According to RPBE on rescaled rev-vdW-DF2 geometries, an adatom of fluorine on the (10-11)-oriented ruthenium surface (F coverage 1.5 atoms/nm², lowest-energy site) (remark: the same calculation in rev-vdW-DF2 missed its lab check on pure metals) has an adsorption energy (F taken from gaseous HF minus ½ H2, negative if exothermic) of -0.29 eV.

According to rev-vdW-DF2 on r2SCAN+rVV10 geometries, one Cl2 molecule on free-standing monolayer h-BN with a triangular 16-atom hole (ten B and six N) whose 12 rim atoms are replaced by O (the relaxed defect's faces differ, one named the top side) (remark: r2SCAN+rVV10 missed its lab check on the few such cases measured) has an adsorption energy (in its physisorption well on the way in from above, negative if bound) of -0.237 eV.